Simulation summary

Formula & Space group & System & Theory & Remark & Result \\
\hline
ordered Ba₂Sb₀.₅As₀.₅ & Cmcm & - & HSE06 hybrid DFT & - & density of states N(E) averaged over approximately E_F ± 0.4 eV 0.427 states/eV per atom; arithmetic mean of the Voigt and Reuss shear moduli 15.02 GPa; E_VRH 37.50 GPa; maximum zone-centre vibrational frequency of the computational cell 120.4 1/cm; enthalpy of mixing ΔH_mix from the I4/mmm end members Ba₂As and Ba₂Sb 12.39 meV atom⁻¹; ν_H 0.249 \\
Ag₂FeVS₄ & Amm2 & - & TM & not the ground state & density of states N(E) averaged over approximately E_F ± 0.4 eV 0.419 states/eV per atom; spin polarization near the Fermi level 45.66 %; largest atomic spin magnetic moment 2.997 μ_B \\
ZrV2Nb3 & Imm2 & - & r2SCAN+D3(BJ) & - & density of states N(E) averaged over approximately E_F ± 0.4 eV 1.349 states/eV per atom \\
Ga₆N₂P₃As & P3m1 & +2% (0001) biaxial strain & HISS & - & density of states N(E) averaged over approximately E_F ± 0.4 eV 0.021 states/eV per atom; strain energy 9.885 meV atom⁻¹; mean in-plane stress (negative in compression) 4.436 GPa \\
Sc2CoPt3Ag2 & Fmmm & - & r2SCAN+rVV10 & - & density of states N(E) averaged over approximately E_F ± 0.4 eV 0.294 states/eV per atom; spin polarization near the Fermi level -28.36 %; largest atomic spin magnetic moment 1.580 μ_B \\
ZrAl₂ & P6/mmm & - & DFT-LDA & - & density of states N(E) averaged over approximately E_F ± 0.4 eV 0.452 states/eV per atom; maximum zone-centre vibrational frequency of the computational cell 419.2 1/cm \\
Cs₂ZnCl₄F & P4/mmm & - & r2SCAN meta-GGA & - & density of states N(E) averaged over approximately E_F ± 0.4 eV 1.608 states/eV per atom; maximum zone-centre vibrational frequency of the computational cell 235.8 1/cm \\
Ga₃N₂As & Imm2 & - & r2SCAN meta-GGA & - & density of states N(E) averaged over approximately E_F ± 0.4 eV 0.036 states/eV per atom; maximum zone-centre vibrational frequency of the computational cell 599.9 1/cm \\